Compound & Symmetry & System & Theory & Remark & Result \\
\hline
glassy InGaZnO$_{4}$ & - & reaction In-O + NH3 → In-NH2 + H-O of one molecule with one In-O bond, at one representative 2.14 Å In–O bond, attacked In coordinated by 6 O, leaving O by 1 Ga and 2 In at 120° and 131° to that bond & r2SCAN+rVV10 & this method missed its lab check on reaction energies; a learned potential made the glass; other bonds change too; the search is unsure in glasses with a metal & ΔG$_{r}$ (T = 25 °C, p$_{i}$ = 1 bar for every gas) 1.96 eV; ΔG$_{r}$ (T = 400 °C, p$_{i}$ = 1 bar for every gas) 2.65 eV; ΔG$_{r}$ (T = 900 °C, p$_{i}$ = 1 bar for every gas) 3.52 eV \\
amorphous In-Zn mixed oxide with a molar In-to-Zn ratio of 1:2 & - & Zn atom (bonded to 4 O; 2.15 Å from the defect) at an O vacancy (charge +2; the missing O was bonded to 2 In and 2 Zn; nearest metals Zn at 2.2 Å, Zn at 2.7 Å, In at 2.8 Å, In at 3.0 Å and Zn at 3.1 Å) & LAK on r2SCAN geometries & such values missed their lab check; a learned potential made the glass & C_Q(⁶⁷Zn) 35.6 MHz \\
surface obtained by adding 8.4 O atoms per nm² to the bare (100) face of TiN & - & recoil ejection of TiO from the surface, whole-group outward normal kick of TiO (shared ligands counted), surface bonds 5 Ti-N + 1 O-Ti, Ti depth 1.80 Å below the highest atom, 0.71 nm² cell at 0 K & r²SCAN & - & average QTAIM charge of the Ti atoms directly bonded to it before the impulse 2.17 e \\
sublimation In2(tBu)4(C2H6NO)2(s) → In2(tBu)4(C2H6NO)2(g) (C2H6NO has SMILES CN(C)[O-]) & - & hypothetical P$\bar{1}$ molecular crystal with 2 formula units in the primitive cell, packing taken from the Ga analog & PBE0-D4//rev-vdW-DF2 & the same calculation in rev-vdW-DF2 missed its lab check on differences between like compounds; the real compound may be bridged, and far less volatile & ΔE$_{sub}$ (static, no vibrations) 119.5 kJ mol⁻¹; subl. enthalpy (298 K, ΔE$_{static}$ − 2RT approximation) 114.5 kJ mol⁻¹; ΔE$_{disp}$ (D4 part of the static sublimation energy) 134.3 kJ mol⁻¹ \\
monoclinic HfO$_{2}$($\bar{1}$11) hydroxylated to 2.3 bridged and 2.3 terminal OH groups/nm² & - & surface Hf atom (bonded to 5 O, and to C of the adsorbate; 1.8 Å below the adsorbate-free surface's top heavy atom) beside intact adsorbed CF2, coverage 0.76 × 10¹⁴ cm⁻² & r2SCAN ΔSCF on r2SCAN+rVV10 geometries & its lab check passed, but had no case like this; its calibration, in a metal, may not carry over; at best metastable, as a reacted form is lower; a bond of the surface opens; less sure for a transition metal in a compound & E$_{B}$(Hf 4f7/2) (adsorbate-free surface E$_{vac}$ = 0, calibrated to one experimental line) 21.28 eV \\
β-Ga$_{2}$O$_{3}$ & - & (Ca$_\text{Ga}$ + Li$_\text{i}$) complex, charge-state-specific ground-state geometry & HSE06 & not checked against measurements & relaxation volume at charge +1, Fermi level at the top of the valence band 19.3 Å3; charge-state +1 relaxation volume, Fermi level pinned to the conduction band edge 26.7 Å3 \\
adsorbate-free Si(001)-(2x1) & - & band of the bend of SnH bonded to three Si (2 modes per cell) at the reacting site after the step AsH3(g) → AsH2* + H* (at the two atoms of one dimer (bare Si and bare Sn)), supercell cross-section 2.4 nm² & r2SCAN+rVV10 & not checked against measurements; the product may have lower forms & I$_{IR}$ per cell (E ⊥ surface) 0.3 km/mol \\
clean 4H-SiC (11$\bar{2}$0) & - & C atom (in C4H12NSi; bonded to 3 H and Si; one of 2 alike) of reacted SiMe3(NMe2) (split into C4H12NSi (on C and Si) and CH3 (on Si)), coverage 0.93 × 10¹⁴ cm⁻² & r2SCAN ΔSCF on r2SCAN+rVV10 geometries & its lab check passed, but had no case like this; other products may be lower & E$_{B}$(C 1s) (adsorbate-free surface E$_{vac}$ = 0, calibrated to one experimental line) 290.05 eV; C 1s binding energy shift relative to the substrate peak 2.25 eV; C 1s BE shift from the substrate line (initial-state part only) 0.70 eV; C 1s final-state shift vs. the substrate line 1.55 eV \\
Al$_{3}$Sc & Pm$\bar{3}$m & freestanding 3.07-nm-thick (111)-oriented thin film, 13 atomic planes, ordered array of 3.5 F adatoms per nm² on the upper surface, at 300 K, current flow in the [1$\bar{2}$1] direction & RPBE on rescaled r2SCAN geometries & not checked against measurements & ballistic electrical conductance per unit width with a rigid -0.2 eV shift of the Fermi level 14.7 G₀/nm; ballistic electrical conductance per unit width with a rigid -0.1 eV shift of the Fermi level 13.4 G₀/nm; ballistic electrical conductance per unit width with a rigid +0.1 eV shift of the Fermi level 14.0 G₀/nm; ballistic electrical conductance per unit width with a rigid +0.2 eV shift of the Fermi level 13.4 G₀/nm \\
amorphous In-Ga mixed oxide with a molar In-to-Ga ratio of 1:2 & - & O atom (neighbours Ga at 1.86 Å (which has 4 O), Ga at 1.88 Å (5 O), In at 2.10 Å (5 O)), quenched structure 1, no defects, broadening of 1 eV, energy axis shifted so the ZnO peak matches experiment & LAK with a full core hole on r2SCAN geometries & such values missed their lab check; a learned potential made the glass & X-ray absorption onset E$_{onset}$ at the O K edge (0.25 Mb criterion) 531.97 eV; O K-edge XAS centroid (528–548 eV) 539.02 eV; energy position of peak 1 of 3 in the O K-edge X-ray absorption near-edge structure 534.1 eV; hν at the 2nd of 3 O K-edge absorption maxima 536.0 eV; E$_{peak}$ (O K-edge absorption, peak 3 of 3) 541.9 eV \\
the reaction cyclo[CH(SiI2)CHCHCHCH]* → cyclo[CH(SiI)CHCHCHCH]* + I* on Si-terminated Mo5Si3(110) & - & - & rev-vdW-DF2 & not checked against measurements; a bond is so stretched that an adsorbate may be little more than its pieces & reaction energy with each species adsorbed separately -0.81 eV \\
the aqueous cleavage of the Si-N bond of Si(OSi(OH)3)(OH)2-NHSiH3 (a cluster model of nitride with silica on it) by OH⁻ with N(CH3)4⁺ & - & 3 further explicit waters, etchant at 1 mol/L, its parts already together, associative path & ωB97M-V/C-PCM//B3LYP-D4 & this method missed its lab check & Gibbs energy change ΔG for forming the prereaction complex from the separated reactants at 25 °C -47.9 kJ mol⁻¹; free energy of TS1 (Si–O formation with H transfer) relative to the isolated reactants at 25 °C 3.1 kJ mol⁻¹; ΔG of the first intermediate (adduct) vs. separated reactants at 25 °C -20.8 kJ mol⁻¹; Gibbs free energy of the second transition state (H transfer) relative to the separated reactants at 25 °C 6.5 kJ mol⁻¹; G$_{rel}$ of intermediate 2 (adduct, 25 °C, reference: reactants at infinite separation) -10.9 kJ mol⁻¹; G(product complex) − G(separated reactants) at 25 °C -64.6 kJ mol⁻¹ \\
Si(SiH$_{3}$)$_{2}$(OH)-H + H$_{2}$O$_{2}$ reaction (aqueous Si-H oxidation, cluster model of Si) & - & microsolvated by 3 additional H2O, c(etchant) = 1 mol/L, oxidation in multiple steps & ωB97M-V/SMD//B3LYP-D4 & this method missed its lab check & ΔG‡ component at 25 °C from the electronic energy in vacuum 24.7 kJ mol⁻¹; continuum solvation contribution to the Gibbs energy of activation at 25 °C 43.7 kJ mol⁻¹; ZPE part of the Gibbs barrier (25 °C) 0.9 kJ mol⁻¹; thermal correction to ΔH‡ at 25 °C (ZPE not included) -4.4 kJ mol⁻¹ \\
SiH$_{3}$CH$_{3}$* → SiH$_{2}$CH$_{3}$* + H* over Si-terminated Mo$_{3}$Si(110) in the presence of 7.4 CH$_{3}$ per nm² & - & cell cross-section 1.35 nm^2 & harmonic transition-state theory on RPBE//rev-vdW-DF2 & the layer has a lower arrangement that the search missed; the layer rearranges into a higher form than its reference, and a lower one may exist; any barrier to entering the layer is left out & log10(reaction probability per collision from the gas) at 300 °C, site blocking by the layer ignored -15.9 \\
B_i in the interfacial region of Si$_{4}$O$_{5}$N$_{2}$ on Si(001) & - & 0.5 Å into the amorphous Si4O5N2 from interface 2, bonded to 1 O + 2 Si at charge +1, bonded to 1 N + 1 O + 1 Si at charge -1 & TASK & one site in one model; includes a wider rearrangement of the stack; its depth differs with its charge; the same calculation in HSE06 missed its lab check & (+1/-1) charge transition level above the Si VBM 0.92 eV \\
C_3≡Si• defect near the interface of SiO$_{2}$ on the polar faces of 4H-SiC & - & 0.8 Å into the 4H-SiC from interface 1, the Si face, (0001), of 4H-SiC against SiO2, total charge 0, reaction: Si-H + H′2 → Si-H′ + HH′ & RPBE & one path at one site in one model; an end point may not be fully relaxed; the reactants have a lower arrangement; the same calculation in HSE06 missed its lab check & activation energy of the forward reaction 2.52 eV \\
baddeleyite (O$_{2}$Zr) & - & (Cl$_\text{O}$ + F$_\text{i}$) complex, charge -1, spin 1/2, on the O site with 3 Zr at a mean 2.09 Å, about C1 symmetry, nucleus: F with 3 Zr at 2.14 to 2.56 Å and 1 O at 2.29 Å, part of the defect, 3.37 Å from the atom with the most spin & HSE06 & - & spin-up minus spin-down electron count in the atom's Voronoi cell 0.009 electrons; net p-electron spin within the atom's projector augmented-wave sphere 0.002 electrons \\
(La, Mo):Hf$_{0.5}$Zr$_{0.5}$O$_{2}$, antipolar orthorhombic Pbca, La/(all cations) = 12.5%, Mo/(all cations) = 6.25% & - & cell and ions relaxed to zero stress, single Hf$_{13}$Zr$_{13}$La$_{4}$Mo$_{2}$O$_{64}$ SQS cell & r2SCAN+rVV10 & - & effective CN of Mo 5.5; mean bond distance of Mo to its bonded neighbours 1.927 Å; effective CN of O 3.1; mean bond distance of O to its bonded neighbours 2.130 Å \\
a-InGaZnO (In:Ga:Zn = 1:4:1) & - & O atom (bonded to 1 In and 2 Ga; 3.31 Å from the defect) at an O vacancy holding one H (charge +1; as H on metal; the missing O was bonded to 1 In, 1 Ga and 2 Zn; nearest metals Zn at 1.9 Å, Zn at 1.9 Å, In at 2.2 Å, Ga at 2.5 Å and Ga at 3.6 Å) & HSE06 on r2SCAN geometries & such values missed their lab check; a learned potential made the glass & ¹⁷O quadrupole coupling constant (C_Q) 5.30 MHz \\
dissociation of adsorbed CH$_{3}$CH$_{2}$OH into CH$_{3}$CH$_{2}$O* and H* on Rh(111) bearing 1.3 hexafluoroacetylacetonate per nm² & - & 1.57 nm² cell, hfac: hexafluoroacetylacetonate & rev-vdW-DF2 & - & breaking O-H bond distance at the TS 1.57 Å; abs(ν$_{imag}$) at the TS, rigid slab 708 1/cm; q$_{ads}$(TS), net Bader charge -0.16 e; ZPE correction to the forward barrier -0.26 eV \\
pristine NiAl (110) facet & - & C atom (bonded to 2 H, N and C) of intact adsorbed EtNH2, coverage 1.08 × 10¹⁴ cm⁻² & r2SCAN ΔSCF on r2SCAN+rVV10 geometries & not checked against measurements & initial-state part of the C 1s shift (relative to C bonded to 2 H, N and C in gaseous EtNH2, after adding the adsorbate-free surface's work function) 1.81 eV \\
Al$_{2}$O$_{3}$ on (001) silicon & - & Si atom (bonded to 4 Si at 2.35 to 2.36 Å; 5.8 Å from the defect's centre; 7.2 Å into the Si from the interface) at interstitial H (charge -1; 7.4 Å into the Si from the interface) in a stack & PBEsol ΔSCF on HSE06 geometries & atoms' shifts narrowly missed their lab check; one small model of the interface; the frozen core made Si's shifts 12% too large in test molecules & Si 2p BE shift vs. the same atom without the defect -0.22 eV; Si 2p initial-state shift referenced to the same atom without the defect -0.22 eV; Si 2p ΔBE, final-state part (with defect minus without, same atom) 0.00 eV \\
gaseous SnF2 & - & name: tin difluoride & G0W0@ωB97X-D3(BJ)//ωB97X-D3(BJ) & - & binding energy of occupied level 1, counted from the highest, with levels of like energy grouped 11.3 eV \\
α-cristobalite SiO$_{2}$(101) surface with 4.9 single silanol groups/nm² & - & reaction O-WF5* + tBuOH → O-WF4(OtBu)* + HF (co-reactant's ligand exchange; following O-H* + WF6 → O-WF5* + HF; the grafted W is bonded to one O of the surface), slab area 1.63 nm² per cell & transition-state theory on r2SCAN+rVV10 & this method missed its lab check on barriers; a higher saddle may lie on the way & common logarithm of the rate coefficient in s⁻¹ for reaction from the adsorbed state at T = 100 °C -0.9; common logarithm of the rate coefficient in s⁻¹ for reaction from the adsorbed state at T = 200 °C 1.8; common logarithm of the rate coefficient in s⁻¹ for reaction from the adsorbed state at T = 300 °C 3.6; common logarithm of the rate coefficient in s⁻¹ for reaction from the adsorbed state at T = 400 °C 4.8 \\
Mo(110) (clean) & - & band of the C-C stretch of CH3 bonded to C (mixed with the bend of CH bonded to two C and O; rock of CH3 bonded to C; the higher in wavenumber of 2 such; one mode per cell) at the reacting site after the step AlMe2(OiPr) → AlMe(OiPr)* + Me*, supercell cross-section 1.1 nm² & rev-vdW-DF2 & not checked against measurements; the product may have lower forms & I$_{IR}$ per cell (E ⊥ surface) 0.0 km/mol \\
reaction SiCH3* → CH3* + Si* on Si-terminated IrSi(011) (axes b < a < c) precovered with 12.7 Si per nm² & - & cell cross-section 1.57 nm^2 & RPBE//rev-vdW-DF2 & the surface itself rearranges & intrinsic activation energy of the surface step, from the adsorbed reactant 1.68 eV; transition-state energy relative to the separately adsorbed products 2.01 eV \\
rock salt GaN with Be on 12.5% of the cation sites and Ti on 12.5% of the cation sites & - & stress-free, one quasi-random Ga36Be6Ti6N48 cell & r²SCAN & the same calculation in HSE06 missed its lab check & computed bandgap energy (counting any defect levels) 1.89 eV \\
β-ZrF$_{4}$(100) with one added ZrF$_{4}$ unit & - & ligand transfer F* + HBr → Br* + HF, which hands Br to the added Zr atom (originally bonded to 6 F), 1.54 nm^2 surface supercell & HSE06-D3(BJ)//r2SCAN+rVV10 & not checked against measurements & E$_{ads}$ of the reactant prior to reaction (more negative = stronger binding) -0.51 eV; ΔE$_{rxn}$ (separated reactants → separated products) 0.17 eV; reaction energy with products still adsorbed, relative to the separated reactants -0.32 eV; desorption energy (E$_{des}$) of the gas-phase product 0.49 eV \\
NH$_{2}$NH on Ir(211) with 1.8 preadsorbed CH$_{2}$CHCH$_{2}$ per nm² & - & cell cross-section 1.09 nm^2 & rev-vdW-DF2 & - & shortest N–Ir bond length between adsorbate and surface 2.01 Å; intra-adsorbate N–H bond length 1.03 Å; r(N–N) within the adsorbate 1.45 Å \\
AlCV$_{2}$ & P6$_{3}$/mmc & Pt$_\text{Al}$ & r²SCAN & not checked against measurements & heat of solution of platinum (references: bulk Pt and bulk Al) -0.37 eV \\
gas-phase ligand exchange SnCl$_{2}$ + CH$_{3}$C(O)OH → Sn(CH$_{3}$C(O)O)Cl + HCl & - & - & CCSD(T)//ωB97X-D3(BJ) & the same calculation in ωB97M-V missed its lab check on activation energies; its basis overbinds saddles with such heavy atoms, so the barrier is probably too low & 298 K activation enthalpy for the singlet channel measured from the separated-reactant asymptote -4.6 kJ mol⁻¹ \\
gaseous Fe(CO)(NO) & - & name: carbonyl(nitrosyl)iron & binary-encounter-Bethe (BEB) theory on G0W0 levels//ωB97X-D3(BJ) & not checked against measurements; spin-contaminated & ionization rate constant K$_{iz}$ for Maxwellian electrons at T$_{e}$ = 2 eV 4.8e-16 m³/s; ionization rate constant K$_{iz}$ for Maxwellian electrons at T$_{e}$ = 3 eV 2.8e-15 m³/s; ionization rate constant K$_{iz}$ for Maxwellian electrons at T$_{e}$ = 5 eV 1.5e-14 m³/s; ionization rate constant K$_{iz}$ for Maxwellian electrons at T$_{e}$ = 10 eV 6.9e-14 m³/s \\